Compound	Symmetry	Theory	Remark	net spin moment [Bohr magnetons per atom]
cesium dithionate	P6_3mc, #186	r2SCAN+rVV10	-	0.00
InAlAs2	Pna2_1, #33	HSE06	-	0.00
Ti2Nb	P6/mmm, #191	r2SCAN	-	0.00
K3Ga2N3	Cmcm, #63	r2SCAN	-	0.00
CdZnSn2GeTe5	R3m	r2SCANh	-	0.00
OsV2N6H6	P6_3/mcm, #193	r2SCAN+rVV10	-	0.00
Ti2Ta3V3O16	P1	r2SCAN	the magnetic order is undecided	0.00
Bi17W3O33	P1, #1	r2SCAN+U	the magnetic order is undecided	0.02
Ni2Cr2Ge2O9	P-3c1, #165	r2SCAN+U	-	0.13
Ti4AlSiN2	P-6m2, #187	r2SCAN	-	0.00
Bi2FeInO6	P2_1/c, #14	r2SCAN+U	-	0.00
Cu2Ta3NbO11	Cc, #9	r2SCAN	-	0.00